melt-quenched amorphous InGaZnO4 (quench rate 3 K/ps), O atom (bonded to 3 In and 1 Zn at 1.99 to 2.25 Å), defect-free, quenched sample 4
functional: LAK on r2SCAN geometries
remark: such values missed their lab check; a learned potential made the glass; the sign means little, as η is near 1
quadrupole coupling C_Q of ¹⁷O: -2.06 MHz

amorphous In-Ga-Zn-O (In:Ga:Zn = 1:2:1), O atom (bonded to 1 In and 2 Ga; 3.08 Å from the defect) at an O vacancy holding one H (charge +1; as H on metal; the missing O was bonded to 1 In, 2 Ga and 1 Zn; nearest metals Zn at 1.9 Å, In at 2.0 Å, Ga at 2.4 Å, Ga at 2.9 Å and Ga at 3.2 Å)
functional: LAK on r2SCAN geometries
remark: such values missed their lab check; a learned potential made the glass; includes a lasting rearrangement of the glass
quadrupole coupling C_Q of ¹⁷O: 5.24 MHz

amorphous In-Ga-Zn-O (In:Ga:Zn = 1:3:2), O atom (bonded to 2 Ga and 1 Zn; 3.83 Å from the defect) at an O vacancy holding one H (charge -1; as H on metal; the missing O was bonded to 1 Ga and 3 Zn; nearest metals Ga at 1.6 Å, Zn at 1.6 Å, Ga at 2.0 Å, Ga at 3.2 Å and Ga at 3.3 Å)
functional: r2SCAN meta-GGA
remark: such values missed their lab check; a learned potential made the glass; it may ionize in a larger cell; metals trap two of the electrons, and in HSE06 such forms are almost never as stable as charge +1
quadrupole coupling C_Q of ¹⁷O: 4.86 MHz
field-gradient asymmetry η: 0.70

amorphous In-Ga-Zn-O (In:Ga:Zn = 3:1:2), O atom (bonded to 1 In, 1 Ga and 2 Zn; 2.79 Å from the defect) at interstitial H (charge +1; as a hydroxyl; nearest metals Zn at 2.3 Å, Zn at 2.3 Å, In at 2.6 Å, In at 2.9 Å and In at 3.0 Å)
functional: r2SCAN meta-GGA
remark: such values missed their lab check; a learned potential made the glass
quadrupole coupling C_Q of ¹⁷O: -2.67 MHz
field-gradient asymmetry η: 0.87

amorphous ternary oxide containing indium and gallium in a mole ratio of 2 to 1, O atom (bonded to 4 In; 3.99 Å from the defect) at interstitial H (charge -1; as a hydroxyl; nearest metals In at 2.5 Å, Ga at 2.5 Å, In at 2.6 Å, In at 2.6 Å and In at 2.9 Å)
functional: r2SCAN meta-GGA
remark: such values missed their lab check; a learned potential made the glass; it may ionize in a larger cell; metals trap two of the electrons, and in HSE06 such forms are almost never as stable as charge +1; includes a lasting rearrangement of the glass
quadrupole coupling C_Q of ¹⁷O: 1.47 MHz
field-gradient asymmetry η: 0.71

amorphous In-Ga-Zn-O (In:Ga:Zn = 2:1:1), O atom (bonded to 1 In, 1 Ga and 1 Zn at 1.82 to 2.08 Å) (the higher in coupling of 2 such), defect-free, quenched sample 2
functional: r2SCAN with semicore states
remark: such values missed their lab check; a learned potential made the glass
quadrupole coupling C_Q of ¹⁷O: 4.64 MHz